First-principles data

## CsCl-type TmAu (Pm-3m), (110) surface, 7.5 Å film
SevenNet-0 (machine-learned potential) results
surface energy γ: 0.76 J m-2

## AgCuAl3 (I4mm), (110) surface, 11.9 Å film
HSE06 results
remark: doubtful: it includes the strain energy of another functional's geometry
surface energy γ: 1.09 J m-2

## monoclinic LaY₂ScO₆ (Cm), (010)-oriented surface, 3.7 Å thick
r2SCAN results
surface energy γ: 1.05 J m-2

## monoclinic IrRh₂Co₄ (C2/m), (100)-oriented surface, 12.7 Å thick
MACE-MPA-0 (machine-learned potential) results
surface energy γ: 2.27 J m-2

## triclinic LiC₂HO₂ (P-1), (010)-oriented surface, 9.4 Å thick
LDA results
remark: doubtful: it includes the strain energy of another functional's geometry
surface energy γ: 0.35 J m-2

## tetragonal MoRu₃Si₂ (P4/mmm), (110)-oriented surface, 8.1 Å thick
PBEsol results
surface energy γ: 2.48 J m-2

## Ta4NbMo5 (P4/mmm), (110) surface, 9.0 Å film
optB88-vdW results
remark: doubtful: it includes the strain energy of another functional's geometry
surface energy γ: 2.84 J m-2

## Cs2ScCoBr6 (P-3m1), (10-10) surface, 13.1 Å film
PBEsol results
surface energy γ: 0.10 J m-2

## monoclinic RbAuBr₄ (P2₁/c), (001)-oriented surface, 4.4 Å thick
r2SCAN results
surface energy γ: 0.10 J m-2

## tetragonal BaIr₂B₂ (I4/mmm), (101)-oriented surface, 11.1 Å thick
PET-OMat-S (machine-learned potential) results
surface energy γ: 1.28 J m-2

## monoclinic Fe₃Ni₈ (C2/m), (110)-oriented surface, 9.5 Å thick
HSE12s results
remark: doubtful: it includes the strain energy of another functional's geometry
surface energy γ: 1.35 J m-2

## orthorhombic Ti₃TaW₄ (Cmm2), (010)-oriented surface, 9.0 Å thick
r2SCAN+D3(BJ) results
remark: doubtful: it includes the strain energy of another functional's geometry
surface energy γ: 3.19 J m-2

## B2PSb (R3m), (11-20) surface, 6.9 Å film
TM results
remark: doubtful: it includes the strain energy of another functional's geometry
surface energy γ: 1.23 J m-2

## orthorhombic ScAg₂Zn (Cmcm), (001)-oriented surface, 9.2 Å thick
SG4 results
remark: doubtful: it includes the strain energy of another functional's geometry
surface energy γ: 1.32 J m-2

## tetragonal CaY₈ (I4/mmm), (110)-oriented surface, 15.0 Å thick
PBEsol results
surface energy γ: 1.14 J m-2

## rhombohedral Co₂Se₃ (R-3c), (0001)-oriented surface, 5.2 Å thick
MS-PBEl results
remark: doubtful: it includes the strain energy of another functional's geometry
surface energy γ: 0.66 J m-2

## rhombohedral Sc₂Au₄ZnGa (R-3m), (10-10)-oriented surface, 5.3 Å thick
HSE06 results
remark: doubtful: it includes the strain energy of another functional's geometry
surface energy γ: 0.95 J m-2

## tetragonal Pb₄SnTe₅ (I4/mmm), (110)-oriented surface, 9.6 Å thick
PBEsol results
surface energy γ: 0.27 J m-2

## BaMnF4 (Cmc21), (010) surface, 15.1 Å film
r2SCAN+rVV10 results
remark: not the ground state; doubtful: it includes the strain energy of another functional's geometry
surface energy γ: 0.46 J m-2

## hexagonal Ca₅Mg (P-6m2), (11-20)-oriented surface, 7.6 Å thick
r2SCAN+D3(BJ)-ATM results
surface energy γ: 0.56 J m-2

## monoclinic K₂CN₂ (C2/m), (100)-oriented surface, 8.1 Å thick
r2SCAN results
surface energy γ: 0.55 J m-2

## NbW2Mo4 (I4mm), (100) surface, 7.9 Å film
HISS results
remark: doubtful: it includes the strain energy of another functional's geometry
surface energy γ: 4.26 J m-2

## tetragonal KRh₂P₂ (I4/mmm), (100)-oriented surface, 7.8 Å thick
MS-B86bl results
remark: doubtful: it includes the strain energy of another functional's geometry
surface energy γ: 1.02 J m-2

## hexagonal NaO (P6₃/mmc), (11-20)-oriented surface, 5.5 Å thick
PBEsol results
surface energy γ: 0.76 J m-2

## tetragonal LaSc₂Ga₂ (I4/mmm), (100)-oriented surface, 4.4 Å thick
r2SCAN+SOC results
surface energy γ: 1.18 J m-2

## monoclinic Ca₂Mg₃Au₂Ga (Cm), (010)-oriented surface, 10.9 Å thick
r2SCAN results
surface energy γ: 0.94 J m-2

## monoclinic Sr₂Pt₂In (C2/c), (100)-oriented surface, 5.0 Å thick
r2SCAN+D3(BJ)-ATM results
remark: doubtful: it includes the strain energy of another functional's geometry
surface energy γ: 0.93 J m-2

## Pt3Cu2 (P4/m), (110) surface, 17.2 Å film
BEEF-vdW results
remark: doubtful: it includes the strain energy of another functional's geometry
surface energy γ: 1.76 J m-2

## trigonal SnTe₂ (P-3m1), (10-10)-oriented surface, 11.1 Å thick
HSE06 results
remark: doubtful: it includes the strain energy of another functional's geometry
surface energy γ: 0.31 J m-2

## rhombohedral Ta₂VC₂ (R-3m), (11-20)-oriented surface, 4.6 Å thick
r2SCAN results
surface energy γ: 3.53 J m-2

## LaAgOSe (P4/nmm), (100) surface, 8.2 Å film
LDA results
remark: doubtful: it includes the strain energy of another functional's geometry
surface energy γ: 0.93 J m-2

## rhombohedral Co₄Pd (R-3m), (10-11)-oriented surface, 8.8 Å thick
PBEsol results
surface energy γ: 2.46 J m-2